Within r2SCAN, Zr30BeIn4CBi18 in P31m is found to have a theoretical density of 9.49 g cm⁻³, a cohesive energy of the solid of 4.79 eV atom⁻¹ and a N(E$_{F}$) of 0.39 per eV per atom.
O$_{3}$W in #92 was studied in r2SCAN+U, where its calculated minimum direct band gap equals 3.35 eV. When O3W (P21/c) is measured, the smallest direct gap is 3.5 eV (direct optical gap, photoelectrochemical).
Ba$_{22}$O$_{39}$Rb$_{2}$Si$_{8}$ in #83 was studied in r2SCAN, where its theoretical density equals 5.53 g cm⁻³, its formation energy ΔE$_{cp}$ relative to the most competing phases equals 19 meV per atom and its cohesive energy of the solid equals 5.82 eV atom⁻¹.
Ge$_{6}$Pd$_{20}$Th$_{3}$ in #225 was studied in PBEsol, where its ΔH$_{f}$ equals -0.70 eV atom⁻¹.
Within r2SCAN, a neutral Pt vacancy (V$_{\mathrm{Pt}}$) in GePtY$_{2}$ in #38 (Pt-rich chemical potentials) is found to have a formation energy E$_{f}$ of 2.57 eV.
ordered Sr$_{0.5}$Ca$_{0.5}$Se in #166 was studied in r2SCAN+rVV10, where its ΔH$_{f}$ equals -2.35 eV atom⁻¹.
NiSiTi in #189 was studied in r2SCAN (remark: the magnetic order is undecided), where its largest atom-resolved magnetic moment equals 0.07 μ_B, its magnetic polarization J equals 0.05 T, its absolute spin polarisation at the Fermi level equals 19 % and its magnetic energy difference ΔE = E$_{other}$ − E$_{FM}$ (lowest-energy other order) equals 1 meV per magnetic atom.
BeSiP2 in I-42d was studied in HSE06+D3, where its calculated E$_{g}$ equals 1.74 eV.